Computed values

With SevenNet-l3i5 (machine-learned potential), we obtain for CoLaSi2 (Cmcm) an enthalpy of formation of -0.7 eV atom⁻¹.
With r2SCAN+D3(BJ), we obtain for C12H10Cl2HgN2O4 (P-1) (at 1 GPa) a computed lowest direct band-gap energy E_dir of 2.335 eV.
With HSE06, we obtain for Al5Ru2Co2Rh (P4/mmm) (remark: doubtful) a density of states within about 0.2 eV of the Fermi energy of 0.225 states/eV per atom.
With MACE-MPA-0 (machine-learned potential), we obtain for Co3RhRu3 (R3m) an enthalpy of formation of 0.2 eV atom⁻¹.
Calculations on β-TeO3 (+2.25% shear strain between [1-100] and [11-20]) with PBEsol yield a strain energy Es of 2.012 meV atom⁻¹ and a shear stress of 2.452 GPa.
Calculations on Nb3TeS5 (P31m) (on the lattice of Zr3TeS5) with PBEsol+DMFT yield a largest local d moment surviving at long times in the paramagnet of 0.300 Bohr magnetons, a max. instantaneous d moment of 1.702 Bohr magnetons and a quasiparticle mass renormalization of 1.222.
Calculations on Zn2CuPdSr4 (P-6m2) with r2SCAN+D3(BJ) (remark: without LO-TO splitting) yield an ω_max(Γ) of 197 1/cm.
Calculations on Fe2MnSi (Fm-3m) (+3% biaxial strain in the (001) plane) with LDA+SOC yield a density of states within about 0.2 eV of the Fermi energy of 0.834 states/eV per atom, a largest local spin magnetic moment μ_spin of 2.293 Bohr magnetons and a largest absolute orbital contribution to an atom's magnetic moment of 0.018 Bohr magnetons.